perovskite SrTiO3 with 1 Ba for Sr in 4 formula units, (001) film clamped to the lattice of SrVO3, space group Cmm2; HSE06 on r2SCAN+rVV10 geometries (remark: not checked against measurements; for one orientation of the dopants); calculated energy gap 3.57 eV
Al0.75Sc0.25N in the NaCl (B1) structure containing 2.08% indium on the metal sites, cell and ions relaxed to zero stress, single Al35Sc12InN48 SQS cell; r2SCAN+rVV10 (remark: the same calculation in HSE06 missed its lab check); calculated energy gap (counting any defect levels) 2.24 eV
(110)-oriented rock-salt MgO/BeO superlattice, space group P21, fully relaxed cell, 1/1 cation-plane repeat; r2SCAN+rVV10 (remark: not checked against measurements; the rock-salt cell is probably only metastable); calculated energy gap 5.63 eV
antipolar orthorhombic (Pbca) ZrO2 doped with 6.25 cat.% Al, charge-compensated by oxygen vacancies on 1.56% of the O sites, lattice-matched to the polar phase's (111) plane under 0% biaxial strain, own minimum-energy orientation, cation disorder from a single Zr30Al2O63 SQS; LDA (remark: not checked against measurements); calculated energy gap (counting any defect levels) 3.65 eV
zinc-blende-type GaN alloyed with Nd at a cation fraction of 16.7%, cell and ions relaxed to zero stress, single Ga40Nd8N48 SQS cell; r2SCAN (remark: the same calculation in HSE06 missed its lab check; 4f levels left out); calculated energy gap (counting any defect levels) 1.96 eV
a parallel bilayer of MoSe2 in AbA BcB stacking, under a vertical pressure of 2 GPa, sites lettered from the bottom, anions in capitals; rev-vdW-DF2 with spin-orbit coupling (remark: not checked against measurements); calculated energy gap 0.98 eV
P21/c ZrO2 with 3.12% of the cations replaced by Mg, charge-balanced by O vacancies at 1.56% site concentration, lattice-matched to the polar phase's (111) plane under +1% biaxial strain, own minimum-energy orientation, cation disorder from a single Zr31MgO63 SQS; HSE06 on r2SCAN+rVV10 geometries (remark: not checked against measurements; the monoclinic phase is strongly distorted); calculated energy gap (counting any defect levels) 5.00 eV
ZrO2:Si (Pca2₁, Si on 6.25% of cation sites), (001) film, biaxial strain ε = -3%, one quasi-random cation arrangement in a Zr30Si2O64 cell; HSE06 on r2SCAN+rVV10 geometries (remark: not checked against measurements); calculated energy gap (counting any defect levels) 5.35 eV
polar orthorhombic (Pca21) Hf0.5Zr0.5O2 with Sm on 6.25% of the cation sites and compensating vacancies on 1.56% of the O sites, stress-free, one quasi-random Hf15Zr15Sm2O63 cell; HSE06 on r2SCAN+rVV10 geometries (remark: not checked against measurements; 4f levels left out); calculated energy gap (counting any defect levels) 4.87 eV
rs-MgO (16-f.u. supercell, 1 Mg replaced with Ba), stress-free, space group Im-3m; HSE06 on r2SCAN+rVV10 geometries (remark: not checked against measurements); calculated energy gap 5.63 eV
tetragonal (P42/nmc) Hf0.5Zr0.5O2 with La on 6.25% of the cation sites and compensating vacancies on 1.56% of the O sites, clamped to the polar phase's (111) plane at +3% biaxial strain, in its own lowest orientation, one quasi-random Hf15Zr15La2O63 cell; HSE06 on r2SCAN+rVV10 geometries (remark: not checked against measurements; the tetragonal cell is distorted, and is tetragonal only on average); calculated energy gap (counting any defect levels) 5.47 eV
HfO2 in the monoclinic P21/c phase, in-plane cell vectors of the polar phase's (111) plane scaled by -1% biaxial strain, own orientation of lowest energy; HSE06 on r2SCAN+rVV10 geometries (remark: not checked against measurements; the monoclinic phase is strongly distorted); calculated energy gap 6.31 eV
wurtzite AlN with Ga on 16.7% of the cation sites and Gd on 16.7% of the cation sites, stress-free, one quasi-random Al32Ga8Gd8N48 cell; r2SCAN (remark: the same calculation in HSE06 missed its lab check; 4f levels left out); calculated energy gap (counting any defect levels) 3.22 eV
P21/c HfO2 with 9.38% of the cations replaced by Mg, charge-balanced by O vacancies at 4.69% site concentration, cell and ions relaxed to zero stress, single Hf29Mg3O61 SQS cell; HSE06 on r2SCAN+rVV10 geometries (remark: not checked against measurements); calculated energy gap (counting any defect levels) 5.34 eV
rock salt Al0.67Sc0.33N with P on 8.33% of the anion sites, cell and ions relaxed to zero stress, single Al32Sc16P4N44 SQS cell; HSE06 on r2SCAN+rVV10 geometries (remark: this method missed its lab check); calculated energy gap (counting any defect levels) 1.34 eV
polar o-phase ZrO2 (Pca2_1) doped with La on 6.25% of cation sites, with 1.56% of the O sites vacant for charge compensation and a further 1.56% vacant uncompensated, unstressed, one Zr30La2O62 SQS, uniform polarization inversion, SA-type oxygen displacement across the cation planes, Pbcm structure on the path; HSE06 on r2SCAN+rVV10 geometries (remark: an electronic state is unsure; a structure wasn't relaxed in its final electronic state); calculated energy gap (at the transition state) 1.72 eV
polar orthorhombic (Pca21) HfO2 with Y on 3.12% of the cation sites, Gd on 3.12% of the cation sites and compensating vacancies on 1.56% of the O sites, stress-free, one quasi-random Hf30YGdO63 cell, lowest unconstrained path found for polarization reversal in 32 formula units; HSE06 on r2SCAN+rVV10 geometries (remark: 4f levels left out); calculated energy gap (at the transition state) 5.04 eV
wurtzite GaN with 16.7% In on the cation sublattice, (0001) film, biaxial strain ε = 0%, one quasi-random cation arrangement in a Ga40In8N48 cell; HSE06 on r2SCAN+rVV10 geometries (remark: this method missed its lab check); calculated energy gap (counting any defect levels) 2.63 eV
perovskite-type BaTiO3 in which tin replaces 6 of the titanium atoms in 8 formula units, one special quasirandom structure, stress-free, space group P4mm; DD-PBE0 on r2SCAN+rVV10 geometries (remark: not checked against measurements); calculated energy gap 3.84 eV
Al-substituted rutile TiO2 (16-f.u. supercell, 2 Al_Ti, 1 oxygen vacancy), most energetically favorable configuration examined, (100) film epitaxially constrained to the RuO2 lattice, symmetry P1; DD-PBE0 on r2SCAN+rVV10 geometries (remark: not checked against measurements; the rutile cell can't hold a distortion that may lower it); calculated energy gap 3.44 eV
perovskite (SrTiO3)_4 containing 1 Sr-site La and 1 Ti-site Al, (110) film, biaxial strain ε = +2%, minimum-energy configuration among those sampled, P1; HSE06 on r2SCAN+rVV10 geometries (remark: not checked against measurements; for one orientation of the dopants); calculated energy gap 3.51 eV
perovskite-type SrTiO3 in which zirconium replaces 1 of the titanium atoms in 4 formula units, P1 structure, (110) film constrained to the SrRuO3 lattice; DD-PBE0 on r2SCAN+rVV10 geometries (remark: not checked against measurements; for one orientation of the dopants); calculated energy gap 3.92 eV
rutile-based superlattice of TiO2 and SnO2 layered parallel to the (001) plane, 1 and 3 cation planes in turn, stress-free, space group Cmmm; DD-PBE0 on r2SCAN+rVV10 geometries (remark: not checked against measurements); calculated energy gap 3.90 eV
wurtzite Al0.67Sc0.33N with 16.7% Ga on the cation sublattice, σ = 0, Al24Sc16Ga8N48 SQS (one configuration), lowest path found for P reversal of 48 f.u., no constraint on the path; HSE06 on r2SCAN+rVV10 geometries; calculated energy gap (at the transition state) 4.10 eV